Simulation summary

AgCs$_{4}$Cl$_{3}$ [Pm-3m] | r2SCAN+rVV10 | density 3.57 g/cc | formation energy with respect to competing phases 106 meV atom⁻¹ | crystal binding energy relative to isolated atoms 2.93 eV atom⁻¹
Ni7O8 [Fm-3m] | r2SCAN+U+rVV10 | largest local moment 1.66 Bohr magnetons | saturation magnetization 0.00 T | energy advantage of parallel spin alignment over the best alternative arrangement -110 meV per magnetic atom
MnCuNaTe$_{2}$ [R3m] | DFT (r2SCAN) | volume per atom 25.7 Å³ per atom
SeO2 [Cmce] | r2SCAN+rVV10 | incompressibility 23 GPa
WLiRbO$_{4}$ [I-4] | DFT-PBE | volume per atom 19.8 Å³ per atom
CsV2S2F [P4/mmm] | DFT (r2SCAN) | calculated band gap 1.68 eV
VCuO$_{3}$ [P2$_{1}$/m] | DFT (r2SCAN) | density 4.93 g/cc | formation energy with respect to competing phases 47 meV atom⁻¹ | crystal binding energy relative to isolated atoms 5.29 eV atom⁻¹
PbZn4HfO8 [C2/m] | DFT (r2SCAN) | volume per atom 12.0 Å³ per atom
NbTl$_{3}$S$_{4}$ [I-43m] | HSEsol | volume per atom 27.5 Å³ per atom
Fe$_{4}$F$_{13}$ [C2/m] | r2SCAN+U | ΔH$_{f}$ -2.42 eV atom⁻¹
Ho3HfN4 [Pm-3m] | DFT (r2SCAN) | volume per atom 13.4 Å³ per atom
K$_{3}$B$_{13}$H$_{16}$ [R3] | DFT (r2SCAN) | ΔH$_{f}$ -0.41 eV atom⁻¹